DFT results

Within r²SCAN+rVV10 with HSE06 band edges, a Ca₂Ta₂O₇(110)/BaF₂(110) junction is found to have a VBO (Ca₂Ta₂O₇ relative to BaF₂) of 3.29 eV and a CBO (Ca₂Ta₂O₇ relative to BaF₂) of -1.83 eV. a SnSe(010) (Cmcm)/Ba₂CaWO₆(110) junction was studied in r²SCAN+rVV10 with HSE06 band edges, where its VBO (SnSe relative to Ba₂CaWO₆) equals 3.12 eV and its CBO (SnSe relative to Ba₂CaWO₆) equals -0.639 eV. Within r²SCAN+rVV10 with HSE06 band edges, an YOF(0001)/AgScO₂(011̄2) junction, fit 2 is found to have a VBO (YOF relative to AgScO₂) of -1.63 eV and a CBO (YOF relative to AgScO₂) of 1.51 eV. Within r²SCAN+rVV10 with HSE06 band edges, a Cu₂ZnGeSe₄(001)/GaAs(110) junction, fit 2 is found to have a VBO (Cu₂ZnGeSe₄ relative to GaAs) of 0.0283 eV and a CBO (Cu₂ZnGeSe₄ relative to GaAs) of -0.482 eV. a Li₃P(0001)/RbHoSe₂(0001) junction was studied in r²SCAN+rVV10 with HSE06 band edges (remark: 4f levels left out), where its VBO (Li₃P relative to RbHoSe₂) equals 1.74 eV and its CBO (Li₃P relative to RbHoSe₂) equals 0.458 eV. a Mg₂Ge(110)/Zn₂SnO₄(100) [spinel (110)] junction was studied in r²SCAN+rVV10 with HSE06 band edges, where its VBO (Mg₂Ge relative to Zn₂SnO₄) equals 2.76 eV and its CBO (Mg₂Ge relative to Zn₂SnO₄) equals 0.362 eV. a MgF₂(101)/CoF₂(101) junction was studied in r²SCAN+rVV10 with HSE06 band edges, where its VBO (MgF₂ relative to CoF₂) equals -3.06 eV and its CBO (MgF₂ relative to CoF₂) equals 1.60 eV. Within r²SCAN+rVV10 with HSE06 band edges, a Zr₂N₂S(0001)/YVO₄(100) junction is found to have a VBO (Zr₂N₂S relative to YVO₄) of 3.11 eV and a CBO (Zr₂N₂S relative to YVO₄) of 0.0904 eV.